Simulation summary

formula; symmetry; case; method; remark; result
the aqueous cleavage of the Si-N bond of SiF3-NHSi(CH3)3 (a cluster model of SiCN) by H3PO4; -; 3 further explicit waters, etchant at 1 mol/L, associative path; ωB97M-V/SMD//B3LYP-D4; this method missed its lab check; "ΔG(INT4) vs. separated reactants (adduct, 25 °C) -32.5 kJ mol⁻¹; Gibbs free energy of the product complex relative to the separated reactants at 25 °C -61.6 kJ mol⁻¹"
anatase TiO2; -; vacant Ti site, net spin 0 μB at charge -2 and 1 μB at charge -3, in a metastable form at charge -2; HSE06; one charge is never the lowest (negative U); "trap level E_t − E_v (2−/3−) 1.65 eV; trap depth E_c − E_t (2−/3−) 2.02 eV"
clean m-HfO2(001); -; O atom (bonded to C and Si, and to 2 Hf of the surface) of intact adsorbed Si(OEt)4, coverage 0.95 per nm²; HSE06 ΔSCF on r2SCAN+rVV10 geometries; "not checked against measurements; the surface is metastable, as it has a lower form; partly dissociated, with a bond stretched by over 18%; at best metastable, as a reacted form is lower"; O 1s core-level shift (CLS) referenced to O bonded to C and Si in gas-phase tetraethoxysilane 0.07 eV
(Zn, Sb) co-doped anatase TiO2 (1 Zn_Ti + 2 Sb_Ti in 16 f.u.); -; lowest arrangement found, stress-free, space group C2, the ideal anatase cell's axes a ≤ b; LDA; not checked against measurements; "a-axis length 3.767 angstrom; lattice parameter b 3.767 angstrom; lattice parameter c 9.594 angstrom; V_cell/Z 34.04 Å³"
reaction Ir(EtCp)(CO)2* + O* → Ir(EtCp)(CO)* + CO2* on Ir(111) precovered with 7.4 O per nm²; -; 1.61 nm² cell; rev-vdW-DF2; this method missed its lab check on clean surfaces' barriers; activation energy relative to the separately adsorbed reactants 1.78 eV
outward N diffusion at stepped Mo(321); -; the most weakly bound atom of an adsorbed layer of 5.4 N atoms/nm² (3 per cell), with the others left on the surface, from its most stable site up to 2.15 Å deep to that on the surface; BEEF-vdW on rescaled rev-vdW-DF2 geometries; "not checked against measurements; a whole plane shifted sideways, so it may depend on the slab's size; the highest saddle may be that of a move along the surface; the saddle leads to a state with another adatom moved; not the effective barrier, as the route passes a lower minimum that would trap the atom"; energy of the saddle point relative to the starting site, without zero-point energy 0.49 eV
bare wurtzite ZnO(10-10); -; ordered monolayer of the carboxylic acid C19H38O2 (R-COOH → RCOO* + H*, R = octadecyl, H* on a surface anion); rev-vdW-DF2; "not checked against measurements; a small difference, which magnifies errors"; "grafting energy per additional molecule between grafting densities of 2.98 and 3.98 nm⁻² (negative = favourable) -3.0 eV; grafting energy per additional molecule between grafting densities of 3.98 and 4.47 nm⁻² (negative = favourable) -2.6 eV"
amorphous Ga-Zn oxide (Ga:Zn = 2:1); -; "O atom (of a hydroxyl; neighbours Ga at 1.88 Å (which has 4 O), Zn at 2.02 Å (4 O); H at 0.980 Å; 0.98 Å from the defect) at interstitial H (charge +1; as a hydroxyl; nearest metals Ga at 2.4 Å, Zn at 2.4 Å, Ga at 2.6 Å, Ga at 3.1 Å and Ga at 3.3 Å), 1 eV broadening, energy scale calibrated to ZnO's measured peak"; r2SCAN with a full core hole; "not checked against measurements; a learned potential made the glass"; "cross section at the 1st of 3 maxima in the O K-edge NEXAFS spectrum 1.06 Mb; O K-edge absorption cross section at the 2nd of 3 peaks 1.34 Mb; O K-edge XANES peak cross-section (peak 3 of 3) 0.94 Mb"
SiH2I2(ads) → SiH2I(ads) + I(ads) on MoSi2(112) (tetragonal, Si termination, Cl precoverage 8.1 nm⁻²); -; 1.24 nm² cell; harmonic transition-state theory on RPBE//rev-vdW-DF2; "the layer has a lower arrangement that the search missed; the surface itself rearranges; the layer rearranges into a higher form than its reference, and a lower one may exist; may include a further rebuilding of the surface; the barrier may be too low, as DFT didn't follow the whole path"; base-10 logarithm of the reaction probability per incident gas molecule at 300 °C, if not blocked by the layer -31.7
monoclinic ZrO2; P2_1/c; complex formed by a Mg-for-Zr substitution and a N-for-O substitution, charge +3, on the O site with 3 Zr at 2.05 to 2.16 Å; r2SCAN; such values missed their lab check; "initial-state O 1s core-level binding energy shift relative to the pristine crystal for an atom 4.1 Å from the defect center 0.41 eV; initial-state O 1s core-level binding energy shift relative to the pristine crystal for an atom 4.9 Å from the defect center 0.86 eV; initial-state O 1s core-level binding energy shift relative to the pristine crystal for an atom 5.4 Å from the defect center 0.75 eV"
amorphous In-Ga-Zn oxide (In:Ga:Zn = 1:2:1); -; defect-free; r2SCAN with semicore states; "such values missed their lab check, which had only other elements; a learned potential made the glass"; "average magnitude of the ¹¹⁵In quadrupole coupling constant C_Q (mean of 8 melt-quenched structures) 230 MHz; smallest site-averaged ¹¹⁵In C_Q magnitude among 8 quenched models 210 MHz; upper end of the range of mean ¹¹⁵In C_Q magnitudes across 8 quenched samples 261 MHz; sample-to-sample 1σ of the mean ¹¹⁵In quadrupolar coupling strength C_Q, 8 quenched samples 18 MHz"
amorphous InGaO_x (In/Ga = 1/2); -; "Ga atom (neighbours O at 1.86, 1.91, 1.98, 2.00 and 2.14 Å; nearest metal Ga at 2.81 Å; 3.72 Å from the defect) at an O vacancy (charge +2; the missing O was bonded to 1 In and 2 Ga; nearest metals Ga at 1.8 Å, In at 2.1 Å, Ga at 2.6 Å, Ga at 3.2 Å and In at 3.3 Å)"; HSE06 on r2SCAN geometries; "such values missed their lab check; a learned potential made the glass; includes a lasting rearrangement of the glass"; "⁷¹Ga quadrupole coupling C_Q (eQV_zz/h) 13.7 MHz; quadrupolar asymmetry parameter η_Q 0.52"
magnesium and niobium co-doped ZrO2, antipolar orthorhombic phase (Pbca), at 3.12% and 6.25% of cation sites, respectively; -; stress-free, one quasi-random Zr29Nb2MgO64 cell; r2SCAN; not checked against measurements; ΔE relative to the polar Pca2_1 phase -8.5 meV per formula unit
Al(N(CH3)2)2(EtCp) adsorbed on Al-terminated Ni2Al3(10-11); -; -; rev-vdW-DF2; "this method missed its lab check on binding energies; an adsorbate's ring lies on the surface, and has nearly left its metal"; "adsorption free energy in the harmonic approximation at 200 °C and 10 Pa -1.65 eV; adsorption free energy in the harmonic approximation at 300 °C and 10 Pa -1.28 eV; adsorption free energy in the harmonic approximation at 400 °C and 10 Pa -0.92 eV"
cubic C1 Ta1; Fm-3m; K-for-Ta substitution; optB86b-vdW on r2SCAN geometries; not checked against measurements; solution energy of K relative to bulk K and bulk Ta 6.48 eV
HfO2 (monoclinic, (001) orientation) on SiO2 (amorphous); -; "Hf atom (bonded to 6 O at 1.95 to 2.33 Å; 2.2 Å from the defect's centre; 1.1 Å into the monoclinic HfO2 from the interface) at an O vacancy (charge +1; spin moment 1 μB; 0.8 Å into the monoclinic HfO2 from the interface) in a stack"; HSE06 ΔSCF; "atoms' shifts narrowly missed their lab check; one small model of the interface; the mean of any spin-split line; includes a move of the unpaired electrons, which photoemission may not show; the frozen core made Hf's shifts 21% too large in test molecules"; Hf 4f core-level shift relative to the same atom in the defect-free structure 0.15 eV
the Σ11 (113)[1-10] symmetric tilt grain boundary in fluorite NiSi2; -; pulled along its normal at 0 K with the lateral lattice held, 42-site bicrystal 3.8 Å across at its narrowest with boundaries 12 Å apart, 450 eV cutoff, strain counted from the clean bicrystal's length; r2SCAN; -; "d(Si–Si) of the most-stretched pair at the stress maximum 3.26 angstrom; R_void,max at the highest stress, to the nearest nuclear center 2.3 angstrom; maximum sideways shift between adjacent atoms at the stress peak 0.2 angstrom"
amorphous GaZnO_x (Ga/Zn = 1/2); -; "O atom (neighbours Zn at 1.84 Å (which has 3 O), Zn at 1.98 Å (4 O), Zn at 2.00 Å (4 O), Zn at 2.02 Å (4 O); 3.3 Å from the defect) at an O vacancy (charge +2; the missing O was bonded to 4 Zn; nearest metals Zn at 2.4 Å, Zn at 2.5 Å, Zn at 2.7 Å, Zn at 2.8 Å and Zn at 3.2 Å)"; LAK ΔSCF on r2SCAN geometries; "not checked against measurements; a learned potential made the glass; without the cell's charged background, about 0.2 eV higher per unit of positive charge"; O 1s core-level shift (CLS) from the mean O binding energy in the pristine film 0.46 eV
bixbyite In2O3; Ia-3; Zn on In's site next to Zr on In's site, in its lowest form at each charge; HSEsol; not checked against measurements; "relaxation volume in charge state 0 -4.6 Å³; lowest (most negative or least positive) strain derivative of the formation energy among defect orientations, (001) biaxial tension, q = 0 44 meV/%; max. slope of formation energy vs. (001) biaxial tensile strain across orientational variants of the defect, charge 0 62 meV/%; rate of change of the formation energy with uniaxial-stress tensile strain along [110], q = 0, lowest value over orientations 13 meV/%; strain derivative of the defect formation energy for uniaxial stress along [110] (tensile strain positive), charge state 0, maximum over defect orientations 29 meV/%"
diffusion of the Ti vacancy along the coincidence interface of C54 TiSi2(001) with two sheets of graphene; -; matched at 1:4 surface cells, rotated by 0.1°, graphene strained by -2.8% and -3.4%, with a the shortest axis and c the longest; r2SCAN+rVV10; "the same calculation in r2SCAN missed its lab check; an idealized interface; may depend on the cell's width"; defect segregation energy, E_seg, from the TiSi2 bulk to the boundary (negative for attraction) -2.39 eV
aqueous [V(C5H7O2)(H2O)4]²⁺; -; "octahedral, triplet, ligand bound by 2 carbonyl O; ligand, in any protonation state: acetylacetonate"; ωB97M-V/SMD//B3LYP-D4 with 12 explicit outer waters; -; net IAO charge on the outer-sphere waters 0.60 e
shorted capacitor of tetragonal (P4mm) BaTiO3 (001) on SrO-ended SrRuO3(001) and under SrO-ended SrVO3(001); -; 17 cation planes thick, ending in TiO2, cubic perovskite SrRuO3 and cubic perovskite SrVO3 strained to fit the film, abrupt single-domain model, polarized away from the top interface; r2SCAN+rVV10; "not checked against measurements; a band edge is near the Fermi level in r2SCAN+rVV10, so carriers may spill into the film"; polarization perpendicular to the film for the geometry of its central layers, taken at zero electric field 30.0 μC/cm²
reactant complex of the gas-phase oxygen transfer IrCp + N2O → IrOCp + N2; -; triplet; r2SCAN-D4//ωB97X-D3(BJ); "not checked against measurements; strong spin-orbit coupling is left out"; relative enthalpy at 298 K (vs. separated reactants) -163.4 kJ mol⁻¹
Mg1 O1; -; complex formed by an Al-for-Mg substitution and a N-for-O substitution, charge +1, spin 1/2, about C2v symmetry, nucleus: O with 6 Mg at 2.08 to 2.11 Å, 3.01 Å from the atom with the most spin, mean of 2 alike; HSE06; -; "oxygen-17 hyperfine interaction tensor eigenvalue closest to zero 1.21 MHz; ¹⁷O HFC principal value A_ii (second largest in magnitude) 1.55 MHz; largest-magnitude principal value of the ¹⁷O hyperfine tensor 1.62 MHz; core-polarization contribution to the ¹⁷O isotropic hyperfine coupling constant -0.15 MHz"
isolated slab with 8 metal-atom layers built from bulk P42/nmc Hf0.5Zr0.5O2 in the (112) orientation; -; indexed on a 3.6 × 3.6 × 5.2 Å cell, Hf and Zr in alternate planes, with 1 × (O replaced by 2 Cl) on each face per 37 Å² cell; r2SCAN+rVV10; "not checked against measurements; it may have no barrier to the lower form; only metastable"; "average Bader charge on the cations of cation plane 1, counting from the surface of higher vacuum energy 2.61 e; average Bader charge on the cations of cation plane 2, counting from the surface of higher vacuum energy 2.66 e; average Bader charge on the cations of cation plane 3, counting from the surface of higher vacuum energy 2.68 e; average Bader charge on the cations of cation plane 4, counting from the surface of higher vacuum energy 2.68 e; average Bader charge on the cations of cation plane 5, counting from the surface of higher vacuum energy 2.67 e; average Bader charge on the cations of cation plane 6, counting from the surface of higher vacuum energy 2.68 e"
hexagonal C1 W1; P-6m2; Cu randomly substituted for W, 2.9 per 100 lattice sites, or 6% of the W sites; LDA on PBEsol geometries; -; density of states at the Fermi level 0.22 states/(eV atom)
GeSi3; P-4m2; Ti on Si's site, an ordered alloy, on the 2g site with 2 Si + 2 Ge neighbours at a mean 2.38 Å; DD-RSH-CAM; -; magnitude of the Ti displacement from its lattice site for defect charge 0 0.01 angstrom
NH2- and H-passivated Si(100)-2×1 (one of each per dimer, NH2 lining one side of the row and H the other); -; "C atom (in C5H2F6O2; bonded to O and 2 C, and to Si of the surface) of reacted hexafluoroacetylacetone (enol) (inserted into a surface Si-Si bond), coverage 0.85 per nm²"; PBEsol ΔSCF on r2SCAN+rVV10 geometries; "not checked against measurements; other products may be lower"; C 1s core-level shift vs. gas-phase hexafluoroacetylacetone (reference C bonded to O and 2 C, 1.23, 1.43 and 1.54 Å from its non-H neighbours) -3.33 eV
H_O in a-InSiO (In:Si = 5:1); -; mean over sites; HSE06; "a learned potential made the glass; not checked against measurements"; "reaction energy per H for filling the vacancy from H2 gas (negative = favorable), charge state 0 when empty and +1 when filled, Fermi level at the CBM -0.66 eV; reaction energy per H for filling the vacancy from H2 gas (negative = favorable), charge state +2 when empty and +1 when filled, Fermi level at the CBM -0.09 eV"
pristine Si0.5Ge0.5(100) with buckled dimers in a p(2×2) arrangement; -; "Si atom (in F3Si; bonded to 3 F, and to Ge of the surface) of reacted SiF4 (split into F3Si (on Ge) and F (on Si)), coverage 0.82 per nm²"; PBEsol ΔSCF on r2SCAN+rVV10 geometries; "its lab check passed, but had no case like this; one random arrangement of the alloy; other products may be lower"; "Si 2p3/2 BE (vs. E_vac of the adsorbate-free surface, one-point calibration to experiment) 107.57 eV; Si 2p3/2 core-level shift with respect to the substrate line 3.28 eV"
h-BN; -; complex formed by a C-for-B substitution and a N-on-B antisite, at the measured lattice, charge 0, spin 1/2, about C1 symmetry, nucleus: N with 1 C at 1.28 Å and 1 B at 1.44 Å, 2.21 Å from the atom with the most spin; DD-PBE0 on HSE06 geometries; -; "isotropic hyperfine parameter A_iso of ¹⁴N 33.7 MHz; nitrogen-14 anisotropic hyperfine parameter (A∥ − a)/2 3.60 MHz; ¹⁴N nuclear quadrupole coupling constant -4.12 MHz; net spin within the atom's Voronoi cell 0.057 electrons"
Al2O3(0001) (α phase, hydroxylated, terminal OH: 5.1 nm⁻², bridging OH: 5.1 nm⁻²); -; "C atom (in C9H24HfN3; bonded to 2 H, N and C; one of 3 alike) of the adsorbed product of the step O-H* + Hf(NEtMe)4 → O-Hf(NEtMe)3* + HNEtMe, coverage 0.73 per nm²"; HSE06 ΔSCF on r2SCAN+rVV10 geometries; "not checked against measurements; the product may have lower forms"; C 1s CLS relative to C bonded to 2 H, one N and one C in an isolated Hf(NEtMe)4 molecule -0.39 eV